{"formula": "clean MgO(100)", "case": "ordered monolayer of the amine C4H11N (R-NH2 → RNH2*, R = butyl), 3.25 × 10¹⁴ molecules/cm², 2 per cell", "xc": "rev-vdW-DF2", "tail gauche bond count [per cell]": 0, "average number of molecule–surface bonds [per molecule]": 1, "mean molecule–substrate nitrogen–magnesium bond distance [Å]": 2.35}
{"formula": "bare rutile TiO2(110)", "case": "ordered monolayer of the thiol C11H24S (R-SH → RS* + H*, R = undecyl, H* on a surface anion), 3.49 molecules per nm², 2 per cell", "xc": "rev-vdW-DF2", "remark": "sensitive to the slab's thickness; protons moved, so the layer isn't quite the equation's product", "tail gauche bond count [per cell]": 0, "average number of molecule–surface bonds [per molecule]": 1, "mean molecule–substrate sulfur–titanium bond distance [Å]": 2.58}